WC gives NaSr$_2$Pb$_2$B$_3$N$_6$ (Fmmm, no. 69) (remark: doubtful: it includes the strain energy of another functional's geometry) an energy relative to the composition-weighted average of NaSr$_4$B$_3$N$_6$ and NaPb$_4$B$_3$N$_6$ in their Im$\bar{3}$m forms of -10.75 meV atom⁻¹.